Crystal	Space group	System	Theory	Result
K2AuP	Cmcm	electrons	HSE06 + spin-orbit coupling	largest ratio of power factor to scattering time at room temperature 6.7 ×10¹⁰ W/(m K² s); largest ratio of power factor to scattering time at 600 K 17 ×10¹⁰ W/(m K² s); largest ratio of power factor to scattering time at 900 K 28 ×10¹⁰ W/(m K² s)
Mg4STe3	Pmm2	-	HSE	clamped-ion dielectric permittivity ε(∞) 4.74; index of refraction 2.18; refractive index anisotropy (Δn) 0.004; below-gap reflectance 0.137; electronic polarizability αe 32.1 Å³ per formula unit